Calculated properties

When B in place of one N atom 4.8 Å below the N-terminated ε-TaN(10-11) surface is calculated with BEEF-vdW on rescaled rev-vdW-DF2 geometries (remark: the same calculation in rev-vdW-DF2 missed its lab check on pure metals), the substitution energy (B taken from gaseous BH3 minus 3/2 H2, N returned to gaseous NH3 minus 3/2 H2) is 0.82 eV. When atomic oxygen on the bare GaAs(110) surface (coverage 0.74 per nm²) is calculated with rev-vdW-DF2//r2SCAN+rVV10 (remark: the same calculation in r2SCAN+rVV10 missed its lab check; a bond of the surface opens), the adsorption energy (negative if bound) is -4.62 eV and the adsorption energy (against half a free O2 molecule) is -1.54 eV. We ran B3LYP-D4/C-PCM on the second intermediate in the aqueous cleavage of the Si-Si bond of Si(SiH3)F2-SiH3 (a cluster model of silicon) by F⁻ with NH4⁺ (3 further explicit waters, etchant at 1 mol/L, its parts already together, associative path; at this point: with the bond broken and a new group on the center) and found that its Si-Si distance (bond to the leaving group) is 5.994 Å, its Si-O distance (new bond) is 1.731 Å and its angle between the new bond and the bond to the leaving group is 15 degrees. We ran LAK on r2SCAN geometries on an O atom (bonded to 2 In and 1 Ga; 3.17 Å from the defect) at an O vacancy (charge 0; the missing O was bonded to 1 In, 1 Ga and 1 Zn; nearest metals Zn at 1.7 Å, In at 1.7 Å, Ga at 2.8 Å, In at 3.1 Å and Ga at 3.3 Å) in a-InGaZnO4 at a low density of 5.24 g/cm³ (remark: such values missed their lab check; a learned potential made the glass) and found that its quadrupole coupling C_Q of ¹⁷O is 4.17 MHz. When the reaction O-H* + Si2H6 → O-SiH3* + SiH4 (first ligand exchange) on (0001)-oriented α-Al2O3 with a hydroxylated surface, 15.3 bridge-bonded OH per nm² (1.37 nm² cell) is calculated with RPBE//r2SCAN+rVV10 (remark: not checked against measurements), the adsorption energy before reaction (negative if bound) is 0.24 eV, the reaction energy (from the separated reactants to the separated products) is 1.13 eV, the reaction energy (from the separated reactants to the separated products, at the best site found) is -0.50 eV, the reaction energy (from the separated reactants to the adsorbed products, before desorption) is 1.25 eV and the desorption energy of the gaseous product is -0.12 eV. We ran DFT-PBEsol on randomly placed Si atoms on Co sites in Co in P63/mmc (6.2 per 100 lattice sites, begun with parallel moments) and found that its density is 9.20 g/cm³ and its volume change from the perfect crystal with as many sites (uncertain by 0.5 points or more) is -0.1 %. When the etch reaction SnO2(s) + 4 HCOOH(g) → Sn(HCOO)4(g) + 2 H2O(g) of SnO2 bulk in P42/mnm is calculated with rev-vdW-DF2//r2SCAN+rVV10 (remark: only r2SCAN+rVV10 has a lab check's verdict), the overall reaction energy per atom removed is 0.22 eV. We ran ωB97M-V//ωB97X-D3(BJ) on the unimolecular decomposition SbOF3⁻ → F + SbOF2⁻ in vacuum (remark: not checked against measurements) and found that its dissociation energy at 0 K is 2.66 eV. We ran transition-state theory on optB88-vdW//r2SCAN+rVV10 on the reaction [C4H9O3P]H* + MoF6 → [C4H9O3P]MoF5* + HF at a full inhibitor layer of butylphosphonic acid (bound by BuPO3H2 + OH* → PC4H10O3* + H2O; 3.4 per nm²) on amorphous SiO2 with 4.1 OH per nm² (1.45 nm² cell, gas at 10 Pa) (remark: not checked against measurements; from a constrained structure, not a true saddle; one patch of a glass that a learned potential made; the products lie above the transition state; the slab has a lower form; the top may be a constrained point on the way into the layer; with estimated vibrations) and found that its Arrhenius activation energy of the reaction from the adsorbed state (400 °C) is 0.94 eV, its log10 of the rate constant of the reaction from the adsorbed state in s⁻¹ (400 °C) is 6.2 and its log10 of the reaction probability per collision (400 °C) is -4.5. When cubic rocksalt (B1) AlN with calcium and vanadium substituting 8.33% and 4.17% of the cations, respectively (stress-free, one quasi-random Al42Ca4V2N48 cell) is calculated with HSE06 on r2SCAN+rVV10 geometries (remark: this method missed its lab check), the computed band gap (counting any defect levels) is 1.70 eV. We ran transition-state theory on r2SCAN+rVV10 on tricarbonyl(trimethylenemethane)ruthenium adsorbed on a full inhibitor layer of bis(dimethylamino)dimethylsilane (bound by SiMe2(NMe2)2 + H* → SiC4H12N* + C2H7N; 2.0 per nm²), less one molecule per cell, on beta-Si3N4 (0001) with 6.0 OH and 6.0 NH groups per nm² (1.50 nm² cell, gas at 10 Pa) (remark: not checked against measurements; the slab has a lower form; with estimated vibrations) and found that its log10 of the equilibrium fractional coverage by the intact molecule, ignoring reactions (250 °C) is -7.8. When an unsupported 6-cation-layer (001) slab cleaved from ferroelectric o-HfO2 (Pca21) (polar axis c, with 2 × (O replaced by NH) on each face per 26 Å² cell, faces named by its polarization as cut) is calculated with one-shot HSE06 on r2SCAN+rVV10 orbitals and geometries (remark: not checked against measurements; the film left that phase as it relaxed, and what it became depends on the search; rough, as the bare film leaves this phase), the energy change from the bare film (per O replaced by NH, taking up NH3 and giving off H2O, negative if favorable) is 0.994 eV.